## substitutional Cl on a Si site at the tetragonal MoSi₂(110)/bilayer-graphene coincidence interface, solute replacing Si at its most open site, area per solute 0.71 nm², 4:13 surface unit-cell matching, misorientation 13.9°, graphene ε = 2.1% / 1.8%
r2SCAN+rVV10 results
remark: not checked against measurements; an idealized interface, with no sites tried inside the graphene; the solute relaxes over 1 Å off that site
segregation energy from a substitutional site in bulk MoSi2 (negative if bound): -3.83 eV